Simulation summary

[rev-vdW-DF2] As in place of one Co atom 3.0 Å below the Co/Si-terminated CoSi(100) surface (remark: metastable, as a structure with a displaced host atom lies over 1 eV lower): height of As above the clean surface's top atoms = -2.51 Å, displacement of As from the lattice site = 0.56 Å, distance from As to the nearest Co = 2.34 Å, distance from As to the nearest Si = 2.45 Å, Bader charge of As = -0.23 e, largest displacement of a host atom = 0.71 Å
[rev-vdW-DF2] CH2C(O)O* dissociation to CHC(O)O* + H* at the (211) surface of iridium (remark: not checked against measurements): reaction energy (each species adsorbed separately) = -0.14 eV
[HSE06-D3(BJ)//r²SCAN+rVV10] hydroxylated monoclinic ZrO2(-111), with 4.5 bridging OH per nm², reaction O-H* + Ru(EtCp)2 → O-Ru(EtCp)* + EtCpH (Ru(EtCp)2 = bis(ethylcyclopentadienyl)ruthenium) at a full inhibitor layer of butanethiol (bound by BuSH + OH* → C4H9S* + H2O; 3.0 per nm²), less one molecule per cell,, 1.33 nm² cell (remark: not checked against measurements; other bonds change too): reaction energy (from the separated reactants to the adsorbed products) = 1.33 eV, reaction energy (from the separated reactants to the separated products) = 1.16 eV
[PBEsol on HSE06 geometries] amorphous InGa3Zn2O8 with an amorphous HfO2 overlayer, O vacancy (charge 0; 4.1 Å into the amorphous InGa3Zn2O8 from the interface; nearest its centre are In at 1.8 Å, In at 1.9 Å and O at 2.4 Å) in a stack (remark: atoms' shifts narrowly missed their lab check; one small model of the interface; includes a wider rearrangement of the stack): initial-state In 3d binding-energy shift caused by the defect (one atom 1.8 Å from the defect's centre) = 0.23 eV, initial-state In 3d binding-energy shift caused by the defect (one atom 1.9 Å from the defect's centre) = 0.24 eV, initial-state O 1s binding-energy shift caused by the defect (one atom 2.4 Å from the defect's centre) = 0.36 eV, initial-state Ga 2p binding-energy shift caused by the defect (one atom 2.5 Å from the defect's centre) = 0.30 eV, initial-state O 1s binding-energy shift caused by the defect (one atom 2.9 Å from the defect's centre, the 3rd highest in value of 3 sorts there) = -0.57 eV, initial-state O 1s binding-energy shift caused by the defect (one atom 2.9 Å from the defect's centre, the 2nd highest in value of 3 sorts there) = -0.14 eV
[optB88-vdW//rev-vdW-DF2] the reaction SiI2CH3* → CH3* + SiI2* on Si-terminated PtSi(011) (axes b < a < c) (remark: the same calculation in rev-vdW-DF2 missed its lab check): activation barrier from the adsorbed reactant = 1.40 eV
[rev-vdW-DF2//r²SCAN+rVV10] Si(100)-2×1 saturated with coadsorbed OH and H (one pair per dimer, all OH on one side of the row), reaction O-H* + AlMe3 → O-AlMe2* + CH4 (first ligand exchange), 1.18 nm² surface cell (remark: r2SCAN+rVV10 missed its lab check on barriers): activation barrier (from the adsorbed state) = 0.63 eV, transition-state energy (relative to the separated reactants) = -0.58 eV, reverse barrier (from the adsorbed products) = 1.89 eV
[r²SCAN-D4//PBE0-D3(BJ)] gas-phase reaction Ni(CO)3(NMe3) → Ni(CO)3 + NMe3 (remark: this method missed its lab check): bond dissociation enthalpy at 298 K = 90.4 kJ/mol
[r²SCAN+rVV10] yttrium-doped wurtzite AlN (16.7% of cation sites) with dopants filling consecutive basal planes in turn, variable-cell relaxation to zero stress, Al40Y8N48 supercell: mean Bader charge of Al = 2.49 e, mean Bader charge of Y = 1.89 e, mean Bader charge of N = -2.39 e
[RPBE//rev-vdW-DF2] the reaction Al(CH3CH(CH2)CH3)(N(CH3)2)* → Al(N(CH3)2)* + CH3CH(CH2)CH3* on Al-terminated Al3Ti(110): activation barrier from the adsorbed reactant = 0.97 eV
[CCSD(T)//ωB97X-D3(BJ)] Br atom loss from gaseous NiBr2 to form NiBr (remark: not checked against measurements): bond dissociation energy at 0 K = 3.19 eV
[rev-vdW-DF2//r²SCAN+rVV10] amorphous SiO2 with 4.1 OH/nm², reaction O-H* + HfCp2Me2 → O-Hf(C5H5)2Me* + CH4 (HfCp2Me2 = bis(cyclopentadienyl)dimethylhafnium) at a full inhibitor layer of butylphosphonic acid (bound by BuPO3H2 + OH* → PC4H10O3* + H2O; 3.4 per nm²), 1.45 nm² surface unit cell (remark: not checked against measurements; from a constrained structure, not a true saddle; one patch of a glass that a learned potential made; the slab has a lower form): transition-state energy (relative to the separated reactants) = 2.93 eV, activation barrier (from the adsorbed state) = 3.70 eV, shift of the transition-state energy by the inhibitor (inhibited less uninhibited surface, each at its best site) = 3.65 eV
[r²SCAN+rVV10] polar orthorhombic HfO2 (space group 29) with cation-site Nd at 6.25% and compensating O vacancies on 1.56% of the O sublattice, no applied stress, random alloy modelled by one Hf30Nd2O63 SQS, single-domain, axis convention: 1 the longest axis, 3 parallel to P on the fluorite-referenced branch (remark: not checked against measurements): piezoelectric constant e33 = -1.49 C/m², piezoelectric constant e31 = -1.54 C/m², piezoelectric constant e32 = -1.52 C/m², piezoelectric constant e15 = -0.25 C/m², piezoelectric constant e24 = 0.59 C/m²